Calculated properties

CrS (space group C2/c) / r2SCAN+rVV10 / highest magnetic moment on any atom 3.28 Bohr magnetons / magnetization 0.00 T / magnetic energy difference ΔE = E_other − EFM (lowest-energy other order) -105 meV per magnetic atom; vs experimental value: ordered moment 3.4 μB (for Cr, 77 K)
B2PN (space group I-42d, No. 122) / DFT-r2SCAN / average volume per atom 8.6 Å3/atom